Calculations on As(Te) in AuRbTe [P6₃/mmc] (site fraction 1/8) with DFT-HSE06 (remark: doubtful: it includes the strain energy of another functional's geometry) yield a substitution energy of 1.12 eV.
With PET-OMAD-S (machine-learned potential), we obtain for Pb(Al) (next to 6 Al, 3 Co, 2 Ni and 3 Ru) in Al₃CoNiRu [P3m1] (site fraction 1/18) a substitution energy of 3.50 eV.
With DFT-HSE06, we obtain for As substituting for S (site 2 of 2) in Cu2HgSnS3Te [Cm] (1 in 12) a substitution energy of 1.41 eV.
With DFT-PBEsol, we obtain for Te substituting for As (site 1 of 2) in Al7P5As2 [R3m] (1 in 8) a substitution energy of 1.02 eV.
Calculations on V substituting for Ta in TaAu4 [C2/m] (1 in 6) with DFT-r2SCAN (remark: doubtful: it includes the strain energy of another functional's geometry) yield a substitution energy of -0.90 eV.
Calculations on Sr(Ca) (next to 3 Ir and 10 Sn) in Ca₂IrRuSn₄ [Amm2] (site fraction 1/8) with DFT (LDA) (remark: doubtful: it includes the strain energy of another functional's geometry) yield a substitution energy of 0.19 eV.
Calculations on S(Br) in AsBr₂ClSr₃ [P4/mmm] (site fraction 1/8) with MS0 (remark: doubtful: it includes the strain energy of another functional's geometry) yield a substitution energy of 1.51 eV.
Calculations on Sb substituting for Si in In2Si2O7 [Fd-3m] (1 in 8) with rev-vdW-DF2 (remark: doubtful: it includes the strain energy of another functional's geometry) yield a substitution energy of 5.37 eV.
Calculations on Pb substituting for Sb in Ca5Sb3 [P63/mcm] (1 in 12) with MS-PBEl (remark: doubtful: it includes the strain energy of another functional's geometry) yield a substitution energy of 1.03 eV.
Calculations on Cl substituting for S in WMoSSe3 [Pmm2] (1 in 8) with r2SCAN+D3(BJ) yield a substitution energy of 1.22 eV.
Calculations on P(As) (site 2 of 3) in As₄Cu₃MnSr₂ [P4̄m2] (site fraction 1/16) with MACE-MPA-0 (machine-learned potential) (remark: not the ground state) yield a substitution energy of 0.01 eV.
With DFT-r2SCAN, we obtain for a vanadium substitutional on Ta in Pt₂Se₆Ta [P3̄m1] (site fraction 1/4) (remark: doubtful: it includes the strain energy of another functional's geometry) a substitution energy of -0.51 eV.